Within r2SCAN+rVV10, ZrO₂, tetragonal, S.G. P42/nmc, 6.25% of cation sites occupied by Sn (in-plane lattice fixed to the polar phase's (111) plane at -2% biaxial strain, most stable orientation of this phase, one Zr₃₀Sn₂O₆₄ special quasirandom structure) is found to have a mean Bader charge on Sn atoms of 2.59 e, a mean Bader charge on Zr atoms of 2.69 e and a mean Bader charge on O atoms of -1.34 e.